We ran r²SCAN on o-MAX TiMo2AlC2 and found that its G-modulus is 139 GPa and its Young's modulus (Y) is 348 GPa.
When monoclinic cobalt diarsenide (CoAs2) [P21/c] is calculated with r²SCAN+rVV10, the G-modulus is 107 GPa and the Young's modulus (Y) is 258 GPa.
We ran r²SCAN+U on tetragonal Ga2VO4 [P4122] and found that its G-modulus is 83 GPa and its Young's modulus (Y) is 220 GPa.
We ran r²SCAN+rVV10 on orthorhombic zinc chromate (ZnCrO4) [Cmcm] and found that its G-modulus is 45 GPa and its Young's modulus (Y) is 115 GPa.
When rhombohedral LiBa2Rh [R3m] is calculated with r²SCAN+rVV10, the G-modulus is 6 GPa and the Young's modulus (Y) is 15 GPa.
We ran r²SCAN on zinc silicate phase II and found that its G-modulus is 46 GPa and its Young's modulus (Y) is 126.2 GPa.
We ran r²SCAN+rVV10 on triclinic SbTeSe3 [P-1] and found that its G-modulus is 7 GPa and its Young's modulus (Y) is 19 GPa.
When orthorhombic Sm2Pd3Si5 [Ibam] is calculated with r²SCAN, the G-modulus is 66 GPa and the Young's modulus (Y) is 170 GPa.